Calculated properties

| formula | symmetry | system | theory | averaged surface energy E_surf [J m-2] | tensile surface stress averaged over both faces and all in-plane directions [N/m] |
|---|---|---|---|---|---|
| (0 1 0) Ti2BN surface | No. 63 | terminated by TiN over TiN and, on the other side, terminated by Ti over B | r²SCAN | 2.01 | 4.4 |